Calculated properties

## GaInSe2Te monolayer (α-In2Se3 type, Se-Ga-Te-In-Se bottom to top), relaxed starting from the polar arrangement, bottom metal 4-fold, top metal 6-fold coordinated
r2SCAN+rVV10 results
remark: not checked against measurements; rough, as the gap is nearly or fully closed; another form is lower than the polar one
height difference h between the uppermost and lowermost atomic planes: 6.82 Å
z_X,mid − (z_M1 + z_M2)/2: 0.309 Å
perpendicular 2D polarization P_⊥ (positive from bottom to top): -9.74 pC/m
voltage of the top-side vacuum with respect to the bottom-side vacuum: -1.100 V